* barium tin vanadium oxide BaSnV2O8 (#164): WC Θ_D (elastic) 314.6 K